DFT results

DFT (r2SCAN) predicts that Bi2YO4At in P4/mmm has a mean Bader charge (Y) of 2.29 e, a mean Bader charge (Bi) of 1.79 e, a mean Bader charge (O) of -1.32 e and a mean Bader charge (At) of -0.58 e.
DFT (r2SCAN) gives K7SrGd2B15O30 in R32 a mean Bader charge (K) of 0.89 e, a mean Bader charge (Sr) of 1.68 e, a mean Bader charge (Gd) of 2.26 e, a mean Bader charge (B) of 2.41 e and a mean Bader charge (O) of -1.62 e.
r²SCAN+rVV10 gives C5H9N2O8Sm in C2221 a mean Bader charge (N) of -1.34 e, a mean Bader charge (H) of 0.27 e, a mean Bader charge (Sm) of 2.35 e, a mean Bader charge (C) of 1.64 e and a mean Bader charge (O) of -1.30 e.
DFT (r2SCAN) gives RhNi3Co2 in C2/m a mean Bader charge (Co) of 0.19 e, a mean Bader charge (Ni) of -0.01 e and a mean Bader charge (Rh) of -0.35 e.
DFT (r2SCAN) gives In6Sn5 in C2/m a mean Bader charge (In) of 0.12 e and a mean Bader charge (Sn) of -0.15 e.
DFT (r2SCAN) gives Ga5Rh in Cmcm a mean Bader charge (Rh) of -0.99 e and a mean Bader charge (Ga) of 0.20 e.
DFT (r2SCAN) gives EuCl2F in C2/c a mean Bader charge (Eu) of 2.13 e, a mean Bader charge (Cl) of -0.68 e and a mean Bader charge (F) of -0.77 e.
r²SCAN+rVV10 predicts that IrBa4Se in C2/m has a mean Bader charge (Ba) of 0.86 e, a mean Bader charge (Ir) of -2.00 e and a mean Bader charge (Se) of -1.46 e.